[r2SCAN with semicore states] amorphous InGaZnO_x (In/Ga/Zn molar ratio 1/3/6), Zn atom (bonded to 4 O at 1.92 to 2.07 Å), defect-free, melt-quenched sample 4 (remark: such values missed their lab check; a learned potential made the glass): quadrupole coupling C_Q of ⁶⁷Zn = 20.2 MHz